Calculated properties

Formula & Space group & System & Method & Remark & Result & measured \\
\hline
Ta6NbRu5Cu2 & #6 & neutral Cu-on-Ru antisite (site 5 of 5), 28-atom cell & DFT-PBEsol & - & density of states within about 0.4 eV of the Fermi level 0.677 states/eV per atom & - \\
CoRu2Al3 & P-3m1 & - & DFT-PBEsol & doubtful & density of states within about 0.4 eV of the Fermi level 0.624 states/eV per atom & - \\
Ga3AsSb2 & #156 & Se dopant on an As site, 1 in 4 & DFT-PBE & - & density of states within about 0.4 eV of the Fermi level 0.119 states/eV per atom & - \\
MnCoSi & #62 & - & DFT-PBE & - & density of states within about 0.4 eV of the Fermi level 0.647 states/eV per atom; spin polarisation near the Fermi level -23.98 %; largest spin moment on one atom 2.903 μB & ordered moment 2.6 μB (TiNiSi type, for Mn) \\
Ni2Al5 & #194 & - & optB88-vdW & - & density of states within about 0.4 eV of the Fermi level 0.343 states/eV per atom & - \\
InGaAl2Sb4 & #16 & Cd dopant on an Al site (6-fold site), 1 in 8 & DFT (r2SCAN) & - & density of states within about 0.4 eV of the Fermi level 0.342 states/eV per atom & - \\
ScZnSi & #187 & neutral B in an interstitial position, 36-atom cell & DFT (r2SCAN) & - & density of states within about 0.4 eV of the Fermi level 0.414 states/eV per atom & - \\
zinc-blende InBi & - & Hg dopant on an In site, 1 in 16 & DFT-PBEsol & - & density of states within about 0.4 eV of the Fermi level 0.221 states/eV per atom & - \\
Hf2ZrTi3H6 & #6 & - & DFT-PBEsol & - & density of states within about 0.4 eV of the Fermi level 0.599 states/eV per atom & - \\
Ta2WRu & P4/mmm & - & DFT-PBEsol & - & density of states within about 0.4 eV of the Fermi level 0.539 states/eV per atom & - \\
W3Mo2Si10 & #12 & - & DFT-PBEsol & - & density of states within about 0.4 eV of the Fermi level 0.124 states/eV per atom & - \\
B1 HfN & - & H dopant on a N site, 1 in 16 & optB88-vdW & - & density of states within about 0.4 eV of the Fermi level 0.288 states/eV per atom & - \\
Ti2CN & #166 & - & DFT-PBEsol & - & density of states within about 0.4 eV of the Fermi level 0.306 states/eV per atom & - \\
SbAs3P3I3 & - & sheet & DFT-PBEsol & - & density of states within about 0.4 eV of the Fermi level 0.257 states/eV per atom & - \\
HfMoSi & #62 & - & DFT-PBE & - & density of states within about 0.4 eV of the Fermi level 0.430 states/eV per atom & - \\
FeCo4 & #139 & - & DFT-PBE & - & density of states within about 0.4 eV of the Fermi level 1.082 states/eV per atom; spin polarisation near the Fermi level -58.47 %; largest spin moment on one atom 2.563 μB & - \\
CoAg3Al6 & #156 & - & LAK & - & density of states within about 0.4 eV of the Fermi level 0.216 states/eV per atom & - \\
δ′-Ti2N & #141 & neutral vacant N site, 30-atom cell & DFT-PBEsol & - & density of states within about 0.4 eV of the Fermi level 0.613 states/eV per atom & - \\
Ag2Tl2AsCl & #31 & - & DFT-PBEsol & - & density of states within about 0.4 eV of the Fermi level 0.134 states/eV per atom & - \\
W2GeSi3 & Amm2 & neutral Ge-on-Si antisite (next to 3 Ge, 2 Si and 5 W), 36-atom cell & rVV10 & - & density of states within about 0.4 eV of the Fermi level 0.182 states/eV per atom & - \\
TaPtS3Se & P3m1 & - & rev-vdW-DF2 & - & density of states within about 0.4 eV of the Fermi level 0.296 states/eV per atom & - \\
Ta3NbC4 & #65 & - & vdW-DF & - & density of states within about 0.4 eV of the Fermi level 0.328 states/eV per atom & - \\
MoWN2 & #156 & - & r²SCAN+D3(BJ)-ATM & - & density of states within about 0.4 eV of the Fermi level 0.349 states/eV per atom & - \\
CaF2-type CoSi2 & - & neutral Co self-interstitial, 24-atom cell & BLYP & - & density of states within about 0.4 eV of the Fermi level 0.345 states/eV per atom & - \\
Pa3Sb4 & #220 & neutral vacant Sb site, 28-atom cell & DFT (r2SCAN) & - & density of states within about 0.4 eV of the Fermi level 2.481 states/eV per atom & - \\
Ta2BP & #166 & - & DFT (r2SCAN) & - & density of states within about 0.4 eV of the Fermi level 0.355 states/eV per atom & - \\
LaPd2Ge2 & #139 & neutral vacant Pd site, 25-atom cell & DFT (r2SCAN) & - & density of states within about 0.4 eV of the Fermi level 0.541 states/eV per atom & - \\
Zr2In3Al3 & #115 & neutral Al-on-In antisite (next to 4 Al, 4 In and 4 Zr), 32-atom cell & DFT-PBE & - & density of states within about 0.4 eV of the Fermi level 0.486 states/eV per atom & - \\
rock-salt YS & - & neutral vacant Y site, 32-atom cell & DFT-PBE & - & density of states within about 0.4 eV of the Fermi level 0.426 states/eV per atom & - \\
Cu & - & neutral H in an interstitial position, 27-atom cell & SCAN & - & density of states within about 0.4 eV of the Fermi level 0.276 states/eV per atom & - \\
TaMoSe3Te & #156 & neutral O in an interstitial position, 24-atom cell & DFT (LDA) & doubtful: the average over energy may be far from the value at the Fermi level itself, and can even change the other way & density of states within about 0.4 eV of the Fermi level 0.437 states/eV per atom & - \\
Ge & - & substitutional As, 6.25% As & DFT-PBEsol & - & density of states within about 0.4 eV of the Fermi level 0.200 states/eV per atom & - \\